Computed values

According to r2SCAN+rVV10, Cu₂SbSe₃ (space group C2/m) has a mean atoms-in-molecules (AIM) basin volume for Cu of 13.6 Å3, a mean atoms-in-molecules (AIM) basin volume for Sb of 22.4 Å3 and a mean atoms-in-molecules (AIM) basin volume for Se of 29.3 Å3. At the r2SCAN level, Ti₄GeC₃ MAX phase shows an ε′(633 nm) of 3.9 and an imaginary part of the dielectric function at 633 nm of 25. At the r2SCAN level, NbRuB (space group Pmma) shows a volume of 12 A^3/atom. According to r2SCAN, KEuFe4P4 (space group P4/mmm) has an enthalpy of formation of -0.6 eV/atom. According to r2SCAN+rVV10, C₅H₆OS (space group P2₁2₁2₁) has an effective mass of electrons along the crystallographic a axis of 1.7 m₀, a me* along c of 3.0 m₀ and a me*[010] of 20 m₀. According to r2SCAN, Sc₅Cu₂Bi (space group I4/mcm) has a ⟨q_Bader⟩(Sc) of 1.32 e, a ⟨q_Bader⟩(Cu) of -2.15 e and a ⟨q_Bader⟩(Bi) of -2.12 e. According to r2SCAN+U, Al₂CrO₅ (space group Cmcm) has a maximum sphere-projected spin moment of 1.63 Bohr magnetons. At the r2SCAN level, MoFe₂Rh₅ (space group I4/mmm) shows a 4d-projected electron count per Mo site in the occupied bands of 5.0, a band center ε_4d − EF of occupied Mo states of -3.34 eV, a 3d-projected electron count per Fe site in the occupied bands of 6.4, a band center ε_3d − EF of occupied Fe states of -3.69 eV, a 4d-projected electron count per Rh site in the occupied bands of 8.3 and a band center ε_4d − EF of occupied Rh states of -3.16 eV.